{"formula": "a-SiO2 with an OH site density of 4.1 sites/nm²", "case": "MoO2Cl2 adsorbed on a full inhibitor layer of butyl(dimethylamino)dimethylsilane (bound by SiMe2(nBu)(NMe2) + H* → SiC6H15* + C2H7N; 2.1 per nm²), less one molecule per cell,, 1.45 nm² cell", "xc": "optB88-vdW//r²SCAN+rVV10", "remark": "not checked against measurements; one patch of a glass that a learned potential made; the slab has a lower form", "ΔE_ads for the molecularly adsorbed state (negative = stable) [eV]": -0.74}
{"formula": "bare Ru(0001)", "case": "tetrakis(dimethylamido)titanium adsorbed on a full inhibitor layer of acetylacetone (enol) (bound by Hacac → C5H7O2* + ½ H2; 2.5 per nm²), 1.57 nm² cell", "xc": "r²SCAN+rVV10", "remark": "not checked against measurements", "ΔE_ads for the molecularly adsorbed state (negative = stable) [eV]": -0.92}
{"formula": "amorphous Si3N4 with 4.3 NH2 and 4.3 NH per 100 Å² of surface", "case": "RuO4 adsorbed on a full inhibitor layer of CF3COOH (bound by CF3COOH + NH2* → C2O2F3* + NH3; 3.4 per nm²), less one molecule per cell,, 1.16 nm² cell", "xc": "HSE06-D3(BJ)//r²SCAN+rVV10", "remark": "not checked against measurements; one patch of a glass that a learned potential made; the slab has a lower form", "ΔE_ads for the molecularly adsorbed state (negative = stable) [eV]": -0.60}
{"formula": "bare W(110)", "case": "MoF6 adsorbed on a full inhibitor layer of aniline (bound by aniline → C6H6N* + ½ H2; 2.0 per nm²), 1.48 nm² cell", "xc": "r²SCAN+rVV10", "remark": "not checked against measurements", "ΔE_ads for the molecularly adsorbed state (negative = stable) [eV]": -4.57}